Simulation summary

o-hafnium oxide in Pca2$_1$, Sc$_{Hf}$-H$_{i}$, charge -1, spin 1/2, about C1 symmetry, nucleus: Hf with 7 O at 2.04 to 2.26 Å, 2.6 Å from the atom with the most spin by HSE06 hybrid DFT (remark: hardly checked against measurements for such a metal; this charge is never the stable one; the electron may be partly the host's own; the orbital term is left out, and may be large; the isotropic part lacks core polarization) => isotropic ¹⁷⁷Hf hyperfine coupling a 14.2 MHz, axial ¹⁷⁷Hf hyperfine coupling b (A∥ = a + 2b) 9.32 MHz